Calculations on Cd2Si2As3P (C2, no. 5) with r2SCAN yield an elastic constant C46 of 1.4 GPa.

Calculations on C6H4Cl2CuN2S (P21/m, no. 11) with r²SCAN+rVV10 yield an elastic constant C44 of 12.4 GPa, an elastic constant C55 of 7.9 GPa, an elastic constant C66 of 3.8 GPa, an elastic constant C15 of -0.4 GPa, an elastic constant C25 of -1.8 GPa and an elastic constant C35 of -5.7 GPa.

Calculations on HgC12N6H8Br2 (P-1, no. 2) with r²SCAN+rVV10 yield an elastic constant C24 of 1.9 GPa, an elastic constant C25 of -0.4 GPa, an elastic constant C26 of -0.4 GPa, an elastic constant C34 of 2.0 GPa, an elastic constant C35 of -0.5 GPa and an elastic constant C36 of -1.9 GPa.

Calculations on Ba3Fe2Ge4O14 (C2, no. 5) with r²SCAN+U yield an elastic constant C44 of 50.1 GPa, an elastic constant C55 of 47.8 GPa, an elastic constant C66 of 30.4 GPa, an elastic constant C15 of 6.5 GPa, an elastic constant C25 of -21.6 GPa and an elastic constant C35 of 3.0 GPa.

With r2SCAN, we obtain for YCuTeS (P21/c, no. 14) an elastic constant C46 of -0.6 GPa.

Calculations on Zr4Bi3 (I-43d) with r2SCAN yield an elastic constant C11 of 196 GPa, an elastic constant C12 of 49.0 GPa and an elastic constant C44 of 41.6 GPa.

Calculations on Pd2Au2Zn5 (P-1) with r2SCAN yield an elastic constant C11 of 189 GPa, an elastic constant C12 of 95.9 GPa, an elastic constant C13 of 111 GPa, an elastic constant C22 of 191 GPa, an elastic constant C23 of 103 GPa and an elastic constant C33 of 189 GPa.

With r2SCAN, we obtain for HgWO4 (C2/c) an elastic constant C46 of -10.0 GPa.

With r²SCAN+rVV10, we obtain for C6H3N2SBr (P-1) an elastic constant C11 of 16.5 GPa, an elastic constant C12 of 7.4 GPa, an elastic constant C13 of 7.2 GPa, an elastic constant C22 of 26.0 GPa, an elastic constant C23 of 5.9 GPa and an elastic constant C33 of 31.2 GPa.

With r2SCAN, we obtain for Pd4Au5Ga (C2/m, no. 12) an elastic constant C46 of 7.8 GPa.

Calculations on Mg4NiO5 (C2/m) with r²SCAN+U yield an elastic constant C11 of 362 GPa, an elastic constant C12 of 75.1 GPa, an elastic constant C13 of 87.0 GPa, an elastic constant C22 of 357 GPa, an elastic constant C23 of 94.3 GPa and an elastic constant C33 of 343 GPa.

Calculations on NiAuZn (Cm, no. 8) with r2SCAN yield an elastic constant C44 of 83.0 GPa, an elastic constant C55 of 46.3 GPa, an elastic constant C66 of 60.5 GPa, an elastic constant C15 of 11.7 GPa, an elastic constant C25 of 4.2 GPa and an elastic constant C35 of -13.6 GPa.

Calculations on Fe4AlSi3 (P4/mmm, no. 123) with r2SCAN yield an elastic constant C11 of 481 GPa, an elastic constant C12 of 155 GPa, an elastic constant C13 of 148 GPa, an elastic constant C33 of 476 GPa, an elastic constant C44 of 163 GPa and an elastic constant C66 of 169 GPa.

With r²SCAN+rVV10, we obtain for C18H10BrFNNiS10 (P1) an elastic constant C24 of -6.1 GPa, an elastic constant C25 of 3.1 GPa, an elastic constant C26 of -3.3 GPa, an elastic constant C34 of -4.9 GPa, an elastic constant C35 of 3.4 GPa and an elastic constant C36 of -3.4 GPa.

With r2SCAN, we obtain for EuSi2O2N2 (P1, no. 1) an elastic constant C11 of 267 GPa, an elastic constant C12 of 77.8 GPa, an elastic constant C13 of 53.8 GPa, an elastic constant C22 of 187 GPa, an elastic constant C23 of 57.5 GPa and an elastic constant C33 of 239 GPa.

Calculations on Ca6Au5Bi (Cmmm, no. 65) with r2SCAN yield an elastic constant C11 of 82.9 GPa, an elastic constant C12 of 40.6 GPa, an elastic constant C13 of 34.6 GPa, an elastic constant C22 of 76.2 GPa, an elastic constant C23 of 32.1 GPa and an elastic constant C33 of 89.0 GPa.

With r2SCAN, we obtain for Y2Pt9Sn (P4/mmm, no. 123) an elastic constant C11 of 266 GPa, an elastic constant C12 of 161 GPa, an elastic constant C13 of 163 GPa, an elastic constant C33 of 268 GPa, an elastic constant C44 of 89.2 GPa and an elastic constant C66 of 85.9 GPa.

Calculations on AgGaIBr3 (P1, no. 1) with r²SCAN+rVV10 yield an elastic constant C24 of -1.6 GPa, an elastic constant C25 of 1.1 GPa, an elastic constant C26 of 1.4 GPa, an elastic constant C34 of -0.8 GPa, an elastic constant C35 of 1.4 GPa and an elastic constant C36 of 0.5 GPa.

With r2SCAN, we obtain for SrRuSn4 (I4/mcm) an elastic constant C11 of 123 GPa, an elastic constant C12 of 37.1 GPa, an elastic constant C13 of 27.0 GPa, an elastic constant C33 of 65.7 GPa, an elastic constant C44 of 25.7 GPa and an elastic constant C66 of 46.4 GPa.

Calculations on LaRuRhAs2 (I-4m2) with r2SCAN yield an elastic constant C11 of 226 GPa, an elastic constant C12 of 97.2 GPa, an elastic constant C13 of 79.6 GPa, an elastic constant C33 of 114 GPa, an elastic constant C44 of 21.6 GPa and an elastic constant C66 of 99.7 GPa.

Calculations on Y6Ir5Ag (Immm, no. 71) with r2SCAN yield an elastic constant C44 of 50.4 GPa, an elastic constant C55 of 33.5 GPa and an elastic constant C66 of 49.9 GPa.

With r2SCAN, we obtain for YMnRhSi2 (I-4m2) an elastic constant C11 of 229 GPa, an elastic constant C12 of 89.3 GPa, an elastic constant C13 of 86.5 GPa, an elastic constant C33 of 234 GPa, an elastic constant C44 of 93.2 GPa and an elastic constant C66 of 90.8 GPa.

With r2SCAN, we obtain for CoNi4Zn5 (P4/mmm, no. 123) an elastic constant C11 of 252 GPa, an elastic constant C12 of 89.3 GPa, an elastic constant C13 of 150 GPa, an elastic constant C33 of 191 GPa, an elastic constant C44 of 122 GPa and an elastic constant C66 of 73.0 GPa.

With r²SCAN+rVV10, we obtain for La4PtTeSe2 (P2/m, no. 10) an elastic constant C46 of 13.4 GPa.

Calculations on Rh3InPbS2 (R-3m, no. 166) with r2SCAN yield an elastic constant C11 of 194 GPa, an elastic constant C12 of 78.2 GPa, an elastic constant C13 of 64.0 GPa, an elastic constant C33 of 151 GPa, an elastic constant C44 of 50.1 GPa and an elastic constant C14 of -5.3 GPa.

With r2SCAN, we obtain for ScZr5 (Cm, no. 8) an elastic constant C46 of 4.5 GPa.

Calculations on La3CF5 (C2/c, no. 15) with r2SCAN yield an elastic constant C11 of 142 GPa, an elastic constant C12 of 56.2 GPa, an elastic constant C13 of 56.8 GPa, an elastic constant C22 of 135 GPa, an elastic constant C23 of 67.6 GPa and an elastic constant C33 of 138 GPa.

With r2SCAN, we obtain for Sc5Ga4 (C2/m) an elastic constant C11 of 131 GPa, an elastic constant C12 of 56.4 GPa, an elastic constant C13 of 41.8 GPa, an elastic constant C22 of 129 GPa, an elastic constant C23 of 60.0 GPa and an elastic constant C33 of 140 GPa.

With r2SCAN, we obtain for FePdCu (C2/m) an elastic constant C44 of 86.9 GPa, an elastic constant C55 of 60.3 GPa, an elastic constant C66 of 87.0 GPa, an elastic constant C15 of 23.4 GPa, an elastic constant C25 of 5.6 GPa and an elastic constant C35 of -37.3 GPa.

Calculations on La6GeS5 (C2/m, no. 12) with r²SCAN+rVV10 yield an elastic constant C46 of 27.4 GPa.

With r2SCAN, we obtain for CaIrPd (Imma, no. 74) an elastic constant C44 of 77.9 GPa, an elastic constant C55 of 76.2 GPa and an elastic constant C66 of 49.8 GPa.

With r²SCAN+rVV10, we obtain for CaAg2F6 (P-1) an elastic constant C44 of 24.9 GPa, an elastic constant C55 of 36.1 GPa, an elastic constant C66 of 26.4 GPa, an elastic constant C14 of -7.8 GPa, an elastic constant C15 of 0.5 GPa and an elastic constant C16 of 4.0 GPa.